According to LDA (VWN), a sheet of VReS4 (-2% biaxial strain in its plane) (remark: doubtful) has a hole effective mass (harmonic mean over directions) of 1.573 m0.

At the PBEsol+D3 level, orthorhombic CuGaCl4 [#65] (4 GPa) (remark: doubtful) shows a hole effective mass (harmonic mean over directions) of 1.864 m0.

According to DFT-PBE, monoclinic Hf3Si3N8 [#6] (with the lattice vectors of Ge3Si3N8) has a hole effective mass (harmonic mean over directions) of 0.814 m0.

At the DFT (LDA) level, orthorhombic LiAgH2O2 [#28] (6 GPa) shows a hole effective mass (harmonic mean over directions) of 1.203 m0.

At the DFT-PBE level, tetragonal RbSrBr2I [#123] shows a hole effective mass (harmonic mean over directions) of 1.602 m0.

At the DFT-PBE level, Ba4Ti2PtO10 [Cmce] (+1% uniaxial strain along [010]) (remark: doubtful) shows a hole effective mass (harmonic mean over directions) of 2.365 m0.

At the DFT-PBE level, rhombohedral Al2Se3 [#167] shows a hole effective mass (harmonic mean over directions) of 0.508 m0.

According to PBEsol+D3(BJ), monoclinic ordered In0.75Al0.25N [#6] ((001) in-plane biaxial strain of +3%, no out-of-plane cell relaxation) (remark: doubtful: the gap is so narrow that the bands may be inverted) has a hole effective mass (harmonic mean over directions) of 0.127 m0.

According to DFT-PBE, trigonal ZnSiN2 [#156] has a hole effective mass (harmonic mean over directions) of 0.585 m0 and a total energy with respect to the Pna21 structure of 329.2 meV per atom.

At the DFT-PBEsol level, cubic LaCaAlTiO6 [#216] (remark: doubtful) shows a hole effective mass (harmonic mean over directions) of 1.021 m0.

According to DFT-r2SCAN, tetragonal RuGa3 [#136] has a hole effective mass (harmonic mean over directions) of 0.296 m0.

According to PBEsol+SOC, B1 NaBr has a hole effective mass (harmonic mean over directions) of 0.905 m0.

At the DFT-PBEsol level, Ga4Al2P5As [Cm] (-1% biaxial strain in the (001) plane) shows a hole effective mass (harmonic mean over directions) of 0.303 m0, an E(ε) − E(0) of 2.127 meV per atom and an avg. in-plane stress (+ = tension) of -1.584 GPa.

According to AM05, cubic SrTiO3 [#221] (remark: doubtful) has a hole effective mass (harmonic mean over directions) of 1.127 m0.

At the DFT (LDA) level, MgZnSi2N4 [Pc] shows a hole effective mass (harmonic mean over directions) of 1.129 m0.

According to DFT-r2SCAN, a free-standing 2D crystal of NbOI2 (remark: doubtful) has a hole effective mass (harmonic mean over directions) of 1.678 m0.

At the DFT-PBEsol level, Al2B3N5 [R3m] (-1.5% uniaxial strain along [0001]) shows a hole effective mass (harmonic mean over directions) of 1.074 m0, an E(ε) − E(0) of 4.055 meV per atom and a σ (uniaxial, tension positive) of -11.10 GPa.

According to revPBE, trigonal CaGaGeH [#156] ((0001) in-plane biaxial strain of +2%, no out-of-plane cell relaxation) has a hole effective mass (harmonic mean over directions) of 0.121 m0.

According to DFT-PBE, KScCd2F8 [Cm] (on the lattice of KScZn2F8) (remark: doubtful) has a hole effective mass (harmonic mean over directions) of 8.297 m0.

According to DFT (LDA), orthorhombic YSc2In2N5 [#44] ((001) in-plane biaxial strain of +2%, no out-of-plane cell relaxation) (remark: doubtful) has a hole effective mass (harmonic mean over directions) of 0.332 m0.

According to DFT (LDA), InBAl2As4 [Pm] (-2.4% uniaxial strain along [100]) has a hole effective mass (harmonic mean over directions) of 0.169 m0, an E(ε) − E(0) of 3.444 meV per atom and a σ (uniaxial, tension positive) of -2.088 GPa.

According to DFT-r2SCAN, SnGeO4 [Pnc2] (-3% biaxial strain in the (001) plane) (remark: doubtful) has a hole effective mass (harmonic mean over directions) of 3.311 m0.

At the DFT-r2SCAN level, monoclinic ordered Mg0.5Cd0.25Zn0.25O [#6] shows a hole effective mass (harmonic mean over directions) of 0.988 m0.

According to MS2, Sc2GaAlO6 [R3] (-1.5% biaxial strain in the (0001) plane) (remark: doubtful) has a hole effective mass (harmonic mean over directions) of 1.753 m0.